Calculated properties

HgMg2Se3 [Cc]
functional: DFT (PBEsol)
calculated band gap: 1.21 eV

Ni2PtF8 [C2/m], (001) surface, 8.3 Å film
functional: DFT (PBEsol)
remark: not the ground state
net moment: 0.36 μB/atom

Cr [Pm-3n], (001) surface, 12.9 Å film
functional: DFT (r2SCAN)
calculated band gap: 0.00 eV
measured: bulk Cr (bcc, Im-3m): band gap = 0 eV (a metal, no gap)

NiAgO2, (001) film, about 7 Å thick (on the ordered crystal's own axes), with Na for the outermost Ag
functional: DFT (r2SCAN)
remark: doubtful
electron affinity: 4.15 eV

AlB3N4 [R3m], (11-20) surface, 6.7 Å film
functional: hybrid DFT (HSE06)
calculated band gap: 3.28 eV

AuCs3O [P63/mmc]
functional: DFT (r2SCAN)
bulk modulus: 11 GPa

Ca2SnTe3 [P-3m1], (10-10) surface, 11.6 Å film
functional: MS1
remark: doubtful: it includes the strain energy of another functional's geometry
surface energy: 0.65 J/m2

AuCo4Zr [F-43m], iridium-on-cobalt substitution, 1 in 16
functional: hybrid DFT (HSE06)
remark: doubtful
net spin moment of the cell: 27.56 μB

ZnMnLa2N [P4/mmm], neutral lanthanum monovacancy, 30-atom cell
functional: DFT (r2SCAN)
largest shift of a host atom: 0.126 Å

Tl3La5 [C2/c], neutral antisite lanthanum on the thallium sublattice (next to 8 La and 2 Tl), 32-atom cell
functional: hybrid DFT (HSE06)
density of states within about 0.4 eV of the Fermi level: 0.764 states/eV per atom

CrZnLa2O6 (11-20) surface [R-3], 11.1 Å film
functional: DFT (r2SCAN)
remark: doubtful: the reference from which the result counts may be unsound
surface energy: 0.95 J/m2

Cu2Ni3Co2 [I4mm]
functional: DFT (PBEsol)
density of states within about 0.4 eV of the Fermi level: 0.980 states/eV per atom
spin polarisation near the Fermi level: -58.43 %
largest spin moment on one atom: 1.702 μB

CuBC4N4 [P-43m], nickel-on-boron substitution, 1 in 4
functional: PBEsol+U
net spin moment of the cell: 0.999 μB
largest spin moment on one atom: 0.199 μB

Fe5Ni3Ir3Ga [C2]
functional: DFT (r2SCAN)
density of states within about 0.4 eV of the Fermi level: 0.641 states/eV per atom
spin polarisation near the Fermi level: -54.61 %
largest spin moment on one atom: 3.249 μB

Bi4In2Ba3 (010) surface [C2/m], 9.8 Å film
functional: DFT (PBEsol)
work function: 3.36 eV

InScS2 (11-20) surface [R-3m], 7.4 Å film
functional: hybrid DFT (HSE06)
electron affinity: 3.38 eV

MoW2Nb [Immm]
functional: hybrid DFT (HSE06)
density of states within about 0.4 eV of the Fermi level: 0.364 states/eV per atom

HgSnSe2 [R3m], sheet, 1 layer
functional: SevenNet-0+D3(BJ) (machine-learned potential)
energy of formation: -0.11 eV/atom

Pd4YSb2 (001) surface [P42/mnm], 8.6 Å film
functional: SevenNet-0 (machine-learned potential)
surface energy: 0.92 J/m2

RbZnP [P63/mmc]
functional: PET-OMat-S (machine-learned potential)
lowest optical phonon at the zone centre (negative if imaginary): 48.96 cm⁻¹

CuMg3O4 [Pm-3m]
functional: MACE-MPA-0 (machine-learned potential)
energy of formation: -2.29 eV/atom

SnGe [P63/mmc]
functional: DFT (r2SCAN)
density of states within about 0.4 eV of the Fermi level: 0.045 states/eV per atom

RhHfP [P31m], neutral phosphorus monovacancy (next to 6 Hf and 3 Rh), 27-atom cell, from the pure elements
functional: hybrid DFT (HSE06)
remark: doubtful: it includes the strain energy of another functional's geometry
defect formation energy: 4.42 eV

TiHf2TaSe8 [C2/m], Sb substituting for Se (next to 1 Hf and 2 Ta), 1 in 24
functional: rVV10
density of states within about 0.4 eV of the Fermi level: 0.385 states/eV per atom

La2YAlO6 [R-3], Lu substituting for Y, 1 in 4
functional: SevenNet-l3i5+D3(BJ) (machine-learned potential)
substitution energy: -0.72 eV

ordered Cd0.5Hg0.5S (11-20) surface [P3m1], 10.4 Å film
functional: DFT (LDA)
calculated smallest direct gap: 1.114 eV

Zn2Cd5Se7 [R3m]
functional: DFT (PBEsol)
elastic constant C13: 38.39 GPa
elastic constant C33: 93.88 GPa
elastic constant C44: 15.28 GPa
Poisson's ratio (Hill average): 0.354

Al4Mo [Cm]
functional: N12
density of states within about 0.4 eV of the Fermi level: 0.364 states/eV per atom

Ni3Pt4Co2 [C2/m]
functional: PET-OMat-S (machine-learned potential)
bulk modulus: 193 GPa

HgSe [Pnma], neutral antisite selenium on the mercury sublattice, 32-atom cell, Hg-rich
functional: DFT (LDA)
remark: doubtful: it includes the strain energy of another functional's geometry
defect formation energy: 1.19 eV

Ru3AuAl4 [Pmmm], Ge substituting for Al (next to 6 Al and 8 Ru), 1 in 16
functional: rVV10
density of states within about 0.4 eV of the Fermi level: 0.218 states/eV per atom

Ag6Pd3Mn2 [C2/m]
functional: DFT (PBEsol)
volume: 15.6 Å³/atom